First-principles data

With optB88-vdW//rev-vdW-DF2, we obtain for the elementary step HCOOH* + Cl* → HCOO* + HCl* on Mo(110) (remark: not checked against measurements) a Δ_rE for separately adsorbed species of 1.35 eV.
With rev-vdW-DF2, we obtain for SiClF2(ads) → SiF2(ads) + Cl(ads) on hexagonal MoSi2(10-11) (Si termination) (remark: not checked against measurements) a Δ_rE for separately adsorbed species of -0.55 eV.
Calculations on the reaction MoCl5 → MoCl4* + Cl* at a full inhibitor layer of butyltrihydroxysilane (bound by Si(nBu)(OH)3 → SiC4H11O3* + ½ H2; 5.6 per nm²), less one molecule per cell, on bare TiN(100) surface (supercell area of 1.78 nm²) with optB88-vdW//r2SCAN+rVV10 (remark: not checked against measurements; a product has no bond to the surface, and might desorb) yield a reaction energy with the products still adsorbed, referenced to the separated reactants of -2.14 eV.
Calculations on the decomposition of surface-bound HCO to surface-bound CH and oxygen adatom on W(110) with rev-vdW-DF2 (remark: not checked against measurements) yield a Δ_rE for separately adsorbed species of -1.98 eV.
Calculations on the reaction Ta(NH3)Cp(CO)* → TaCp(CO)* + NH3* on N-terminated ε-TaN(10-11) with optB88-vdW//rev-vdW-DF2 (remark: this method puts whole depositions too far uphill) yield a Δ_rE for separately adsorbed species of -1.08 eV.
With rev-vdW-DF2//r2SCAN+rVV10, we obtain for the reaction Ge-H* + SnCl4 → Ge-SnCl3* + HCl on Ge(100)-(2×1) with H-Ge-Ge-H surface dimers (one H per dimer atom) (supercell area of 1.28 nm²) (remark: not checked against measurements) an overall energy change of reaction from isolated reactants to isolated products of -0.64 eV.
Calculations on the etch step *ReBr2 + *Br → ReBr3(g) (the Re is an adatom, and takes Br from the terrace) on Re(0001) + 3.8 Br nm⁻² (terrace) (cell area 1.05 nm²) with rev-vdW-DF2//r2SCAN+rVV10 (remark: not checked against measurements; other bonds change too; the open-shell product is less sure) yield an E_rxn to the isolated products of 6.54 eV, a desorption energy of the gaseous reaction product of 5.69 eV and a negative of the adsorption energy of the gaseous product in its most stable adsorbed form found of 5.91 eV.
With optB88-vdW//rev-vdW-DF2, we obtain for *COOH → *CO2 + *H on NiSi2(111) (Si-terminated) (remark: not checked against measurements) a Δ_rE for separately adsorbed species of -0.30 eV.